First-principles data

Crystal & System & Method & Unit-cell parameter a [Å] & Unit-cell parameter b [Å] & Thickness excluding van der Waals radii [Å] & Average nearest-neighbor distance at the 6-coordinate dopant site [Å] & Areal strain based on area per atom [%] \\
\hline
Sc4S3Se3 & Pb substituting for Sc (next to 4 S and 2 Se) in a sheet, 1 in 8 & DFT (PBE) & 3.864 & 6.644 & 6.412 & 2.943 & 2.246 \\